{"compound": "BaZnIn", "space_group": "C2/m", "method": "r2SCAN meta-GGA", "near-Fermi-level density of states (DOS, window half-width ≈ 0.2 eV) [states/eV per atom]": 0.714}
{"compound": "CuGa7Te9", "space_group": "P1", "system": "pair arrangement: intermediate", "method": "DFT (PBEsol)", "d_min(Cu–Cu) [angstrom]": 2.727}
{"compound": "AuW", "space_group": "Pm-3m", "system": "(110) face, thickness t = 18.1 Å", "method": "r2SCAN meta-GGA", "vacuum work function [eV]": 5.05}
{"compound": "thortveitite-type In2Si2O7", "system": "As at the O position (As_O) (site 3 of 3), on 1 of 28 sublattice sites", "method": "r2SCAN+D3(BJ)-ATM", "calculated widest band gap in the vicinity of the Fermi level [eV]": 1.254, "calculated HOMO-LUMO energy gap ΔEHL [eV]": 1.254}
{"compound": "La2Ta2O5Se2", "space_group": "I4/mmm", "method": "DFT (PBEsol)", "remark": "without LO-TO splitting", "highest optical phonon frequency at Γ [cm⁻¹]": 743}
{"compound": "ZnHf2N", "space_group": "R-3m", "system": "(11-20) face, thickness t = 6.4 Å", "method": "HSE06 hybrid DFT", "calculated energy band gap [eV]": 0.00}
{"compound": "bridgmanite (MgSiO3)", "space_group": "Pnma", "system": "C substituting for O (4-fold site), 1 in 24", "method": "SevenNet-0+D3(BJ) (machine-learned potential)", "substitution energy E_sub [eV]": 7.96}
{"compound": "NiCr2TiO6", "space_group": "R3", "system": "Nb substituting for Ti, 1 in 4", "method": "HSE06 hybrid DFT", "calculated widest band gap in the vicinity of the Fermi level [eV]": 3.032, "calculated HOMO-LUMO energy gap ΔEHL [eV]": 0.599, "net μ_spin per cell [Bohr magnetons]": 17, "largest atomic spin magnetic moment [Bohr magnetons]": 2.930}
{"compound": "CaZrP", "space_group": "P4/nmm", "system": "(100) surface, 6.2 Å film", "method": "HSE06 hybrid DFT", "vacuum work function [eV]": 3.49}
{"compound": "La3P2S", "space_group": "P-3m1", "system": "(11-20) surface, 6.3 Å film", "method": "DFT (PBEsol)", "near-Fermi-level density of states (DOS, window half-width ≈ 0.2 eV) [states/eV per atom]": 0.465}
{"compound": "In3Ag8Sr3", "space_group": "C2/m", "system": "neutral In monovacancy (V_In) (next to 6 Ag and 2 In), 28-site supercell, all Δμ = 0 relative to the elemental phases", "method": "PET-MAD-S 1.6 (machine-learned potential)", "E_f [eV]": 1.14}
{"compound": "NbHfCN", "space_group": "P3m1", "method": "PET-MAD-S 1.6 (machine-learned potential)", "bulk elastic modulus [GPa]": 248}
{"compound": "TaScO4", "space_group": "Cmmm", "method": "DFT (PBEsol)", "mean atomic volume [Å³/atom]": 11.8}
{"compound": "MnPbNa2Br6", "space_group": "R3", "system": "neutral Na monovacancy (V_Na) (site 2 of 2), 30-site supercell, all Δμ = 0 relative to the elemental phases", "method": "MACE-MPA-0 (machine-learned potential)", "E_f [eV]": 2.85}
{"compound": "AlPd4", "space_group": "P2_13", "system": "(001) face, thickness t = 6.6 Å", "method": "HSE06 hybrid DFT", "calculated energy band gap [eV]": 0.00}
{"compound": "Pb2CsCl5", "space_group": "Immm", "system": "(100) face, thickness t = 6.5 Å", "method": "DFT (PBEsol)", "calculated lowest direct bandgap [eV]": 3.104}
{"compound": "AlNiPdRh", "space_group": "F-43m", "system": "(110) face, thickness t = 8.4 Å", "method": "DFT-LDA", "near-Fermi-level density of states (DOS, window half-width ≈ 0.2 eV) [states/eV per atom]": 1.216, "degree of spin polarisation around EF [%]": -46.20, "largest atomic spin magnetic moment [Bohr magnetons]": 0.539}
{"compound": "Zn2MgSe2Te", "space_group": "P3m1", "system": "P at the Se position (P_Se) (site 4 of 4), on 1 of 12 sublattice sites", "method": "HSE06 hybrid DFT", "calculated widest band gap in the vicinity of the Fermi level [eV]": 1.699, "calculated HOMO-LUMO energy gap ΔEHL [eV]": 0.000}
{"compound": "NbLaPO", "space_group": "P4/nmm", "system": "(100) face, thickness t = 12.0 Å", "method": "DFT (PBEsol)", "vacuum work function [eV]": 3.48}
{"compound": "HSbS2", "space_group": "P-1", "system": "neutral Sb-on-S antisite defect (Sb_S) (next to 1 H), 32-site supercell, all Δμ = 0 relative to the elemental phases", "method": "HSE06+D3(BJ)", "remark": "doubtful: it includes the strain energy of another functional's geometry", "E_f [eV]": 2.18}
{"compound": "Al5Ag4", "space_group": "C2/m", "system": "Pb at the Ag position (Pb_Ag) (next to 5 Ag and 7 Al), on 1 of 12 sublattice sites", "method": "OFR2", "near-Fermi-level density of states (DOS, window half-width ≈ 0.4 eV) [states/eV per atom]": 0.321}
{"compound": "AgPd5Ca6", "space_group": "Cmmm", "system": "neutral Ca-on-Pd antisite defect (Ca_Pd) (site 3 of 3), calculated in a cell of 36 atoms", "method": "HSE12s", "near-Fermi-level density of states (DOS, window half-width ≈ 0.4 eV) [states/eV per atom]": 0.312}
{"compound": "AlLa2Si", "space_group": "Amm2", "system": "(010) face, thickness t = 6.7 Å", "method": "HISS+SOC", "calculated energy band gap [eV]": 0.00}
{"compound": "ZnGdPO", "space_group": "R-3m", "system": "(11-20) face, thickness t = 3.9 Å", "method": "DFT (PBEsol)", "magnetic moment [μB per atom]": 1.75}